DFT results

HSE run on Heusler-type Mn3Si (remark: doubtful: the run may have ended in a false, metastable or unconverged electronic or spin state) finished: net spin moment = 0.75 μB per atom
r²SCANh+SOC run on monoclinic Al2B4As3PSb2 (Cm, monoclinic), +1.5% strain applied along the [010] axis finished: calculated energy gap = 1.02 eV
HSE run on KGaGeO4 (I-4), I-4 order with 33% unlike pairs (remark: doubtful: it includes the strain energy of another functional's geometry) finished: total energy with respect to the I-4 configuration with 100% unlike-atom pairs = 69.15 meV/atom
r²SCAN run on monoclinic Cu4PdSn (C2, monoclinic) finished: V/N = 13.7 Å3/atom
HSE12 run on tetragonal SrRhIrGe2 (I-4m2, tetragonal), (110) biaxial strain, ε = +1.5% finished: calculated energy gap = 0.00 eV
DFT-LDA run on cubic TaTi2 (Fd-3m, cubic) finished: net spin moment = 0.00 μB per atom
GGA-PBEsol run on TaW2BC (Pmc21) finished: N(E) within ~0.2 eV of EF = 0.482 states/eV per atom, polycrystalline shear modulus in the Voigt-Reuss-Hill approximation = 119.5 GPa, aggregate Young's modulus Y (VRH) = 319.2 GPa, Poisson's ratio νH in the Hill approximation = 0.336, longitudinal wave speed cL in a polycrystal = 5.428 km/s, transverse acoustic velocity vT in polycrystalline form = 2.698 km/s
r²SCAN run on orthorhombic CdP2, ε_biax = +2% in the (100) plane, all other strains zero finished: electron effective mass = 0.54 m_e